DFT results

cleavage of CH3CH(CH3)OH* into CH3C(CH3)OH* and H* on the (0001) face of ruthenium predosed with 3.1 Me-amd per square nanometre, 1.59 nm² cell, Me-amd: N,N'-dimethylacetamidinate | rev-vdW-DF2 (remark: this method missed its lab check on clean surfaces' barriers; the barrier may be too high, as the path starts above the reactants' lowest state; it binds differently on the clean surface; the clean surface's cell may differ in width) | difference in gas-referenced transition-state energy between the covered and clean surfaces (covered − clean) 1.30 eV